monoclinic LaScZr2P4 (P21/m, monoclinic), 2/2 superlattice
functional: PET-OMat-S (machine-learned potential)
shear modulus (Hill average): 58.48 GPa
Young's modulus (Hill average): 147.6 GPa
Poisson's ratio (Hill average): 0.262
longitudinal speed of sound in a polycrystal: 6.057 km/s
transverse speed of sound in a polycrystal: 3.442 km/s
elastic Debye temperature: 415.5 K

orthorhombic TaNbMn2Fe2 (Imm2, orthorhombic), 1/1 superlattice
functional: PET-OMat-S (machine-learned potential)
shear modulus (Hill average): 70.87 GPa
Young's modulus (Hill average): 188.3 GPa
highest zone-centre vibration of the computed cell: 324.1 cm⁻¹
Poisson's ratio (Hill average): 0.329
longitudinal speed of sound in a polycrystal: 5.131 km/s
transverse speed of sound in a polycrystal: 2.593 km/s

orthorhombic Mn3Co (Pmmn, orthorhombic)
functional: PET-OMat-S (machine-learned potential)
shear modulus (Hill average): 122.3 GPa
Young's modulus (Hill average): 293.2 GPa
Poisson's ratio (Hill average): 0.199
longitudinal speed of sound in a polycrystal: 6.072 km/s
transverse speed of sound in a polycrystal: 3.724 km/s
elastic Debye temperature: 558.3 K

Sr2CeZrN4 (P2/m), 1 + 1 superlattice
functional: PET-OMat-S+D3(BJ) (machine-learned potential)
shear modulus (Hill average): 82.08 GPa
Young's modulus (Hill average): 205.6 GPa
Poisson's ratio (Hill average): 0.252
longitudinal speed of sound in a polycrystal: 6.345 km/s
transverse speed of sound in a polycrystal: 3.652 km/s
elastic Debye temperature: 483.2 K

monoclinic CoIr2PdSi2Ge2 (Pm, monoclinic), 1/1 superlattice
functional: SevenNet-l3i5 (machine-learned potential)
shear modulus (Hill average): 35.37 GPa
Young's modulus (Hill average): 98.52 GPa
highest zone-centre vibration of the computed cell: 418.6 cm⁻¹
Poisson's ratio (Hill average): 0.393
longitudinal speed of sound in a polycrystal: 4.352 km/s
transverse speed of sound in a polycrystal: 1.828 km/s

WV4Al (F-43m)
functional: MACE-MPA-0 (machine-learned potential)
shear modulus (Hill average): 57.27 GPa
Young's modulus (Hill average): 156.2 GPa
elastic constant C11: 259.1 GPa
elastic constant C12: 156.0 GPa
elastic constant C44: 61.45 GPa
highest zone-centre vibration of the computed cell: 227.1 cm⁻¹

monoclinic NaLiTiCrSe4 (P2, monoclinic), 2/2 superlattice
functional: MACE-MPA-0 (machine-learned potential)
shear modulus (Hill average): 24.87 GPa
Young's modulus (Hill average): 63.33 GPa
Poisson's ratio (Hill average): 0.273
longitudinal speed of sound in a polycrystal: 4.184 km/s
transverse speed of sound in a polycrystal: 2.338 km/s
elastic Debye temperature: 283.9 K

orthorhombic FeCo3Ga2 (Cmmm, orthorhombic)
functional: PET-OMat-S (machine-learned potential)
shear modulus (Hill average): 72.15 GPa
Young's modulus (Hill average): 189.3 GPa
highest zone-centre vibration of the computed cell: 271.9 cm⁻¹
Poisson's ratio (Hill average): 0.312
longitudinal speed of sound in a polycrystal: 5.510 km/s
transverse speed of sound in a polycrystal: 2.880 km/s

orthorhombic NbVMo2B4 (Amm2, orthorhombic)
functional: PET-OMAD-S (machine-learned potential)
shear modulus (Hill average): 180.2 GPa
Young's modulus (Hill average): 439.6 GPa
Poisson's ratio (Hill average): 0.220
longitudinal speed of sound in a polycrystal: 8.027 km/s
transverse speed of sound in a polycrystal: 4.812 km/s
elastic Debye temperature: 733.1 K

hexagonal AgHgGa2O4 (P-6m2, hexagonal)
functional: SevenNet-l3i5 (machine-learned potential)
shear modulus (Hill average): 36.22 GPa
Young's modulus (Hill average): 98.38 GPa
elastic constant C11: 197.8 GPa
elastic constant C12: 81.30 GPa
elastic constant C13: 52.46 GPa
elastic constant C33: 276.6 GPa

Mo2Pd3Au3 (Pmmn), 2 + 2 superlattice
functional: EAM (force field)
shear modulus (Hill average): 30.98 GPa
Young's modulus (Hill average): 87.11 GPa
Poisson's ratio (Hill average): 0.406
longitudinal speed of sound in a polycrystal: 3.745 km/s
transverse speed of sound in a polycrystal: 1.491 km/s
elastic Debye temperature: 197.9 K

monoclinic KNaIn2As2 (P21/m, monoclinic), 2/2 superlattice
functional: SevenNet-0 (machine-learned potential)
shear modulus (Hill average): 8.89 GPa
Young's modulus (Hill average): 23.26 GPa
Poisson's ratio (Hill average): 0.308
longitudinal speed of sound in a polycrystal: 2.817 km/s
transverse speed of sound in a polycrystal: 1.484 km/s
elastic Debye temperature: 158.5 K